Simulation summary

DFT-r2SCAN gives the (-221) surface plane of triclinic Ca7Sc2O10 (P-1, No. 2) a surface energy γ of 0.84 J/m².

SCAN predicts that OsSi2P4 (Pc) has an atomic volume of 16.1 Å³ per atom.

DFT-r2SCAN gives monoclinic Ca4Ga7AlO16 (Pm, No. 6) a ρ_calc of 5.44 g/cm³, a ΔE vs. competing phases of 12 meV/atom and an atomization energy per atom of 5.31 eV/atom.

GW (G0W0 from r2SCAN) gives tetragonal Al2SbAs (I-42d, No. 122) (start: r²SCAN) a calculated energy gap of 2.10 eV.

DFT-r2SCAN predicts that the (10-10) surface plane of hexagonal Sc5AgPb3 (P6_3/mcm, No. 193) has a WF of 4.06 eV.

DFT-HSE06 predicts that orthorhombic TaMoO4 (Pbcn, No. 60) has a formation energy of -2.44 eV/atom.

DFT-HSE06 predicts that vysotskite (PdS) (P42/m) has a formation energy of -0.53 eV/atom. In experiments on it, the formation enthalpy is -75 kJ/mol.

DFT-r2SCAN gives LaCuGeN (P4/nmm) a formation energy of -0.86 eV/atom.